Simulation summary

At the r²SCAN level, Ti on Hf's site near the interface of monoclinic HfO2(001) on amorphous SiO2 (0.8 Å into the monoclinic HfO2 from interface 2, at a site bonded to 7 O) (remark: one site in one model; shallow levels aren't counted) shows a stable charge q for EF at the VBM of monoclinic HfO2 of 0.00 e and a lowest-formation-energy charge state for EF at the conduction band edge of m-HfO2 of -1 e.